DFT results

Within vdW-DF-C09, WTiO4 [P-6m2] (on the lattice of WMoO4) (remark: doubtful) is found to have a N(E) within ~0.2 eV of E$_{F}$ of 0.122 states/eV per atom. Within LDA, Pb [Fm-3m] is found to have a N(E) within ~0.2 eV of E$_{F}$ of 0.464 states/eV per atom and an avg. Fermi velocity v$_{F}$ of 15.23 10⁵ m/s. Within PBEsol, In$_{2}$Ag$_{3}$Au [P$\bar{6}$m2] is found to have a N(E) within ~0.2 eV of E$_{F}$ of 0.230 states/eV per atom. MnSc$_{3}$BC$_{3}$ [Cm] was studied in LDA, where its N(E) within ~0.2 eV of E$_{F}$ equals 0.569 states/eV per atom, its near-E$_{F}$ spin polarization equals -12.04 % and its maximum atom-resolved spin moment equals 1.669 μ_B. Within r²SCAN+rVV10, NbZrSn$_{2}$O$_{6}$ [Pmm2] is found to have a N(E) within ~0.2 eV of E$_{F}$ of 0.179 states/eV per atom. Ge5Si2C [P3m1] (-0.5% biaxial strain in the (0001) plane) was studied in GFN1-xTB (tight binding), where its N(E) within ~0.2 eV of E$_{F}$ equals 0.156 states/eV per atom, its strain-induced change in total energy equals 0.519 meV per atom and its mean biaxial stress (tension positive) equals -0.857 GPa. Within PBE+SOC, Ti$_{4}$HfN$_{5}$ [Immm] (at p = 8 GPa) is found to have a N(E) within ~0.2 eV of E$_{F}$ of 0.401 states/eV per atom. Within PBE+D3(BJ), WReS3Se [P3m1] is found to have a N(E) within ~0.2 eV of E$_{F}$ of 0.464 states/eV per atom, a near-E$_{F}$ spin polarization of 18.93 % and a maximum atom-resolved spin moment of 0.445 μ_B. Within PBE, InAu [Cmmm] (at p = 1.5 GPa) is found to have a N(E) within ~0.2 eV of E$_{F}$ of 0.270 states/eV per atom and an avg. Fermi velocity v$_{F}$ of 12.95 10⁵ m/s. Pt$_{2}$Fe [I4/mmm] (at the lattice parameters of FeNi$_{2}$) was studied in PBE, where its N(E) within ~0.2 eV of E$_{F}$ equals 1.002 states/eV per atom, its avg. Fermi velocity v$_{F}$ equals 4.565 10⁵ m/s, its near-E$_{F}$ spin polarization equals 25.84 % and its maximum atom-resolved spin moment equals 1.861 μ_B. Within SCAN, RuHfPb$_{2}$O$_{6}$ [Fm$\bar{3}$m] (remark: doubtful: the run may have ended in a false, metastable or unconverged electronic or spin state) is found to have a N(E) within ~0.2 eV of E$_{F}$ of 0.611 states/eV per atom and a maximum atom-resolved spin moment of 0.000 μ_B. Within LAK, TiNbSr$_{2}$O$_{6}$ [P4/mmm] is found to have a N(E) within ~0.2 eV of E$_{F}$ of 0.199 states/eV per atom.